clean Co(0001), reaction Ru(EtCp)2 → C14H17Ru* + H* (by C-H scission; Ru(EtCp)2 = bis(ethylcyclopentadienyl)ruthenium) at a full inhibitor layer of bis(dimethylamino)dimethylsilane (bound by SiMe2(NMe2)2 → SiC6H17N2* + ½ H2; 0.7 per nm²), cell footprint 1.47 nm² by r2SCAN+rVV10 (remark: not checked against measurements; the inhibitors move aside, over an unknown barrier) -> reaction barrier from the adsorbed state 0.33 eV